Task: estimate the HSE06 hybrid DFT result for the Ru-Co-Ni-Ag compound RuCo3NiAg3 in P1, #1 (P1 configuration, 43% heteroatomic pairs).
Answer: density of states within about 0.4 eV of the Fermi level 0.340 states/eV per atom, spin polarisation near the Fermi level -9.96 % and largest spin moment on one atom 2.177 μB

Q: What does DFT (PBEsol) give for the Mo-Ru-Al compound MoRu4Al3 in Pmmm, #47 (remark: doubtful: it relaxed to a cell whose proportions differ from the given one's by over 8%)?
A: The density of states within about 0.4 eV of the Fermi level is 0.429 states/eV per atom and the energy relative to the I4/mmm order is 0.946 meV/atom.

Q: What does mBEEF give for Bi8P2Se3Te in Pm, #6?
A: The density of states within about 0.4 eV of the Fermi level is 0.352 states/eV per atom.

Q: What does DFT (PBEsol) give for ClCuI in P1, #1 (P1 configuration, 62% heteroatomic pairs)?
A: The density of states within about 0.4 eV of the Fermi level is 0.566 states/eV per atom and the energy relative to the P-1 order with 54% unlike pairs is 16.97 meV/atom.

Task: estimate the r2SCAN meta-GGA result for the Hf-Pd-Au compound HfPdAu6 in C2, #5.
Answer: density of states within about 0.4 eV of the Fermi level 0.380 states/eV per atom and energy relative to the C2/m order with 50% unlike pairs 8.366 meV/atom

Task: estimate the HSEsol result for C4SiTa2Ti in P3m1, #156 (P3m1 configuration, 20% heteroatomic pairs).
Answer: density of states within about 0.4 eV of the Fermi level 0.212 states/eV per atom

Task: estimate the MS-PBEl result for As4CaNiPdSr in P1, #1.
Answer: density of states within about 0.4 eV of the Fermi level 0.369 states/eV per atom

Task: estimate the r2SCAN meta-GGA result for Al2B4PSb5 in P3m1, #156.
Answer: density of states within about 0.4 eV of the Fermi level 0.117 states/eV per atom